Calculated properties

compound	case	theory	remark	Ru 3d binding energy shift with respect to the same atom without the defect [eV]	initial-state Ru 3d binding energy shift relative to the same atom in the defect-free structure [eV]	contribution of final-state screening to the ruthenium 3d XPS shift compared with the same atom without the defect [eV]
Ru(0001)/a-SiO2/Ru(0001) stack with 1.1 extra O atoms per nm²	Ru atom (bonded to 1 O at 1.93 Å and 9 Ru at 2.55 to 2.75 Å; bonded to the added O; 4.1 Å into the electrode from the electrode's other outer plane) at interstitial O (3.5 Å into the electrode from the electrode's outer plane) in a stack	PBEsol ΔSCF on r2SCAN geometries	atoms' shifts narrowly missed their lab check; one small model of the interface	0.21	0.24	-0.03